DFT results

According to r2SCAN, trigonal Sc₃AlCrN₅ in P3m1 has a calculated direct gap Eg^dir of 0.28 eV.